Q: What does HSE give for a neutral vacancy on the germanium sublattice (site 4 of 4) in Ge2Si (space group C2) (Si-rich environment, 24 atoms per supercell) (remark: doubtful: it includes the strain energy of another functional's geometry)?
A: The energy of formation is 3.11 eV.

Q: What does GGA-PBEsol give for a neutral vacancy on the zirconium sublattice (next to 4 C and 2 N) in ZrNbCN (space group Pmm2) (32-atom supercell, elemental reference states)?
A: The energy of formation is 5.57 eV.

Task: estimate the r²SCAN result for a neutral iridium antisite on the yttrium site in Y4Ir7Ge6 (space group Im-3m) (34-atom supercell, elemental reference states).
Answer: energy of formation 4.62 eV

Q: What does PET-OMat-S+D3(BJ) (machine-learned potential) give for a neutral S vacancy (3-fold site) in Bi2Sb4S2Te7 (space group P3m1) (45-atom cell, from the pure elements)?
A: The energy of formation is 1.35 eV.

Q: What does r2SCAN+SOC give for a neutral Se-on-Te antisite (site 4 of 5) in Zn6SeTe5 (space group Cm) (36-atom cell, from the pure elements) (remark: doubtful: it includes the strain energy of another functional's geometry)?
A: The energy of formation is -0.44 eV.

Q: What does PET-OMat-S+D3(BJ) (machine-learned potential) give for a neutral S vacancy (site 1 of 2) in VS2N3Br2 (space group P-1) (32-atom cell, from the pure elements)?
A: The energy of formation is -0.01 eV.

Q: What does r2SCAN+D3(BJ) give for a neutral vacancy on the nitrogen sublattice (next to 4 Al) in GaAl2N3 (space group I-4m2) (54-atom supercell, elemental reference states) (remark: doubtful: it includes the strain energy of another functional's geometry)?
A: The energy of formation is 6.74 eV.

Task: estimate the HSE result for neutral interstitial barium in BaPtPdIn2 (space group P4/nmm) (30-atom supercell, elemental reference states) (remark: doubtful: it includes the strain energy of another functional's geometry).
Answer: energy of formation 2.28 eV